PBE0-D3(BJ) on r2SCAN+rVV10 geometries run on amorphous SiBCN network in which 8% of the atoms are hydrogen (simulation cell Si28B24N54C8H10), reaction B-N + HBr → B-Br + H-N of one molecule with one B-N bond, single site chosen for a low-energy product: bond length 1.47 Å, B under attack bound to 3 N, departing N bound to 3 B with angles of 96° and 118° to that bond (remark: the glass is a bond-switching model; this glass's gap and easiest reactions may be those of defects) finished: computed gap of the cell at Γ (before the molecule comes) = 4.09 eV, computed gap of the cell at Γ (with the molecule beside it, before it reacts) = 4.10 eV
PBE0-D3(BJ) on r2SCAN+rVV10 geometries run on a-Zn2SiO4, reaction Zn-O + HF → Zn-F + H-O of one molecule with one Zn-O bond, one 2.03 Å Zn–O bond selected for low product energy, attacked Zn with 4 O neighbours, leaving O with 1 Si and 2 Zn neighbours at 91° and 139° to the bond (remark: a learned potential made the glass; the molecule splits at another bond first; the attacked bond doesn't fully break) finished: computed gap of the cell at Γ (in the product) = 4.83 eV